| crystal | space group | case | functional | remark | calculated energy band gap [eV] | observed |
|---|---|---|---|---|---|---|
| NbFeF6 | Fm-3m, No. 225 | - | GGA-PBEsol | - | 0.00 | - |
| Ti2Zr3Zn | P4/mmm, No. 123 | on the lattice of MgZr3Ti2 | r2SCAN+SOC | - | 0.00 | - |
| Rb3ClIBr | Imm2, No. 44 | - | HSE | - | 4.96 | - |
| CsRbMg3SiAs4 | P2 | +3% shear strain between [010] and [100] | revTPSS | - | 1.18 | - |
| NaAgLiSb | P63mc | +1% biaxial strain in the (0001) plane, other dimensions held | PBEsol0 | - | 1.04 | - |
| PtSeS | P2/m | - | sX-LDA | doubtful: the gap is so narrow that the bands may be crossed or inverted | 0.07 | - |
| wurtzite BeO | - | +2% uniaxial strain along [11-20], other dimensions held | WC | - | 7.27 | unstrained BeO (P63mc): band gap 10.6 eV |
| RhAlF6 | R-3, No. 148 | +3% uniaxial strain along [1-100], other dimensions held | MGGAC | - | 3.03 | - |